| crystal | functional | remark | E_th (thermochemical, 0 K) [eV] |
|---|---|---|---|
| the gas-phase dissociative ionization e⁻ + GeMe3Br → GeMe2Br + CH3⁺ + 2 e⁻ | B2GP-PLYP-D3(BJ)//ωB97X-D3(BJ) | not checked against measurements | 13.11 |
| gas-phase dissociative ionization e⁻ + GaCl2(OiPr) → GaCl(OiPr) + Cl⁺ + 2 e⁻ | ωB97M-V//ωB97X-D3(BJ) | not checked against measurements | 17.20 |